Simulation summary

DD-RSH-CAM gives As at the O position in wurtzite ZnO (P63mc) a nearest-neighbour As–Zn distance, charge state -1 of 2.27 angstrom and a magnitude of the As displacement from its lattice site for defect charge -1 of 0.07 angstrom.